{"formula": "Si-on-Ru substitutional defect at a CsCl-type RuAl Σ5 (210)[001] symmetric tilt CSL boundary", "case": "solute coverage 0.84 atoms/nm²", "xc": "LAK + Landauer transport", "remark": "the same calculation in r2SCAN missed its lab check on pure metals' clean boundaries; may not be converged", "impurity-induced excess boundary resistance (resistance × area) [fΩ m²]": 0.64, "resistance-area product [fΩ m²]": 2.59, "R̄ [%]": 77.4, "Landauer conductance per unit area [×10¹⁵ S/m²]": 0.2995}
{"formula": "intergranular B in bcc Mo (Σ19 (116)[1-10] symmetric tilt boundary)", "case": "interstitial, 3.27 solute atoms/nm²", "xc": "r2SCAN + Landauer transport", "remark": "this method missed its lab check on pure metals' clean boundaries; may not be converged", "impurity-induced excess boundary resistance (resistance × area) [fΩ m²]": 0.047, "resistance-area product [fΩ m²]": 0.898, "R̄ [%]": 52.6, "Landauer conductance per unit area [×10¹⁵ S/m²]": 0.5861}
{"formula": "Cl solute at the fcc Ir Σ3 (112)[1-10] STGB", "case": "solute in place of Ir, solute density per area 5.52 nm⁻²", "xc": "LAK + Landauer transport", "remark": "the same calculation in r2SCAN missed its lab check on pure metals' clean boundaries; may not be converged", "impurity-induced excess boundary resistance (resistance × area) [fΩ m²]": 0.287, "resistance-area product [fΩ m²]": 0.890, "R̄ [%]": 63.7, "Landauer conductance per unit area [×10¹⁵ S/m²]": 0.7153}
{"formula": "fluorine interstitial at the Σ75 asymmetric grain boundary (3 -4 0)/(2 -11 10) in face-centered cubic copper, misorientation angle 52.2°", "case": "site 45 of 62, sorted from most to least stable with an ML potential, 1.04 solute atoms nm⁻²", "xc": "PBEsol + Landauer transport", "remark": "the same calculation in r2SCAN missed its lab check on pure metals' clean boundaries; the solute changed the boundary's structure", "impurity-induced excess boundary resistance (resistance × area) [fΩ m²]": 0.115, "resistance-area product [fΩ m²]": 0.310, "R̄ [%]": 26.6, "Landauer conductance per unit area [×10¹⁵ S/m²]": 0.8579}
{"formula": "H solute at the Σ9 (221)[1-10] STGB in fcc Rh", "case": "interstitial, 4.62 solute atoms/nm²", "xc": "r2SCAN + Landauer transport", "remark": "this method missed its lab check on pure metals' clean boundaries; may not be converged", "impurity-induced excess boundary resistance (resistance × area) [fΩ m²]": 0.004, "resistance-area product [fΩ m²]": 0.408, "R̄ [%]": 48.0, "Landauer conductance per unit area [×10¹⁵ S/m²]": 1.175}
{"formula": "N solute at the (11-21)[1-100] STGB in hcp Ru", "case": "interstitial, 4.77 solute atoms/nm²", "xc": "PBEsol + Landauer transport", "remark": "the same calculation in r2SCAN missed its lab check on pure metals' clean boundaries; the solute changed the boundary's structure; may not be converged", "impurity-induced excess boundary resistance (resistance × area) [fΩ m²]": 0.162, "resistance-area product [fΩ m²]": 0.559, "R̄ [%]": 46.7, "Landauer conductance per unit area [×10¹⁵ S/m²]": 0.8343}
{"formula": "N interstitial at the Σ5 (310)[001] symmetric tilt GB of L12 Al3Sc", "case": "solute coverage 1.89 atoms/nm²", "xc": "PBEsol + Landauer transport", "remark": "the same calculation in r2SCAN missed its lab check on pure metals' clean boundaries; may not be converged", "impurity-induced excess boundary resistance (resistance × area) [fΩ m²]": 0.47, "resistance-area product [fΩ m²]": 2.23, "R̄ [%]": 56.4, "Landauer conductance per unit area [×10¹⁵ S/m²]": 0.2531}
{"formula": "P at the Σ3 (111)[1-10] symmetric tilt grain boundary in bcc W", "case": "interstitial, 2.87 solute atoms per nm²", "xc": "PBEsol+SOC + Landauer transport", "remark": "the same calculation in r2SCAN missed its lab check on pure metals' clean boundaries; the functionals differ widely on the added resistance; may not be converged; the boundary changed form in its last relaxation", "impurity-induced excess boundary resistance (resistance × area) [fΩ m²]": 0.12, "resistance-area product [fΩ m²]": 1.56, "R̄ [%]": 55.3, "Landauer conductance per unit area [×10¹⁵ S/m²]": 0.3538}
{"formula": "carbon incorporated interstitially at a Σ = 5 symmetric tilt boundary ((310) boundary plane, [001] rotation axis) in NiAl with the CsCl structure", "case": "solute coverage 1.29 atoms/nm²", "xc": "PBEsol + Landauer transport", "remark": "the same calculation in r2SCAN missed its lab check on pure metals' clean boundaries", "impurity-induced excess boundary resistance (resistance × area) [fΩ m²]": 0.142, "resistance-area product [fΩ m²]": 0.698, "R̄ [%]": 41.3, "Landauer conductance per unit area [×10¹⁵ S/m²]": 0.5911}
{"formula": "C11b MoSi2 bicrystal with Zn-for-Si substitution at its (112)[1-10] symmetric tilt boundary", "case": "solute coverage 4.89 atoms/nm²", "xc": "LAK + Landauer transport", "remark": "the same calculation in r2SCAN missed its lab check on pure metals' clean boundaries; may not be converged; sensitive to the cell, as the crystal has few channels", "impurity-induced excess boundary resistance (resistance × area) [fΩ m²]": 5.9, "resistance-area product [fΩ m²]": 22.2, "R̄ [%]": 72.1, "Landauer conductance per unit area [×10¹⁵ S/m²]": 0.03242}